Computed values

Within GGA-PBEsol, trigonal Ti₂ScCaBa₂O₉ (space group P3̄m1, trigonal) is found to have a calculated E_gap of 0.00 eV.

Within DD-r²SCANH, P substituting for O (2-fold site) in SrV3O7 (space group Pmmn) (1 in 28) is found to have a calculated largest Eg near the Fermi energy of 3.524 eV, a calculated energy gap between occupied and unoccupied states of 3.524 eV, a net μ_spin per cell of 11 Bohr magnetons and a largest atomic spin magnetic moment of 1.043 Bohr magnetons.

A (111) film of Al₂Ti₆C (with a thickness of about 14 Å, orientation given in the ordered crystal's own axes) was studied in PBEsol+DMFT, where its maximum PM-phase persistent d-shell moment equals 0.340 Bohr magnetons and its largest instantaneous d-shell magnetic moment equals 1.644 Bohr magnetons.

An Au-for-In substitution in Cu3Au-type InPt₃ (1 in every 8 substituted) was studied in LDA, where its electronic DOS in a window of about ±0.4 eV centered on the Fermi energy equals 0.793 states/eV per atom.

the orthorhombic Mo₅W₆Nb (001) surface (space group Immm, orthorhombic) (6.7-Å-thick slab) was studied in GGA-PBEsol, where its surface energy γ equals 3.47 J/m2.

A Ti-for-Bi substitution (next to 3 S and 3 Te) in rhombohedral Bi₂S₂Te (space group R3m, rhombohedral) (1 in every 14 substituted) was studied in HSE06+D3(BJ), where its net μ_spin per cell equals 1 Bohr magnetons and its largest atomic spin magnetic moment equals 0.762 Bohr magnetons.

orthorhombic HMgOF (space group Pmn2₁, orthorhombic) was studied in GGA-PBEsol, where its Hill-averaged shear modulus GH equals 55.67 GPa, its isotropic Young's modulus in the Voigt–Reuss–Hill (VRH) scheme equals 140.4 GPa, its ν_VRH equals 0.261, its polycrystalline longitudinal elastic wave velocity vl equals 7.728 km s⁻¹, its polycrystalline transverse sound velocity equals 4.396 km s⁻¹ and its θD^el equals 707.6 K.

A Hg-for-Al substitution in sodalite-type Al₆Ca₄O₁₃ (1 in every 12 substituted) was studied in r²SCAN, where its net μ_spin per cell equals 1 Bohr magnetons and its largest atomic spin magnetic moment equals 0.149 Bohr magnetons.

the orthorhombic NbTaHf₂Ge₂ (001) surface (space group Immm, orthorhombic) (22.0-Å-thick slab) was studied in r²SCAN, where its calculated E_gap equals 0.00 eV.

Within HSE06+D3(BJ), a neutral Pt vacancy (next to 3 Se and 3 Te) in triclinic Pt₂Se₃Te (space group P1, triclinic) (vs. pure elements, 36 atoms/cell) (remark: doubtful: it includes the strain energy of another functional's geometry) is found to have a defect formation enthalpy ΔHf of 3.23 eV.

Within optB88-vdW, the monoclinic MoRb₂O₂S₂ (001) surface (space group C2/c, monoclinic) (8.4-Å-thick slab) is found to have a CBM depth below vacuum of 3.31 eV.

Within LDA, Ga substituting for Cd in Cu2CdSiS2Se2 (space group C2) (1 in 4) is found to have a calculated energy gap between occupied and unoccupied states of 0.000 eV.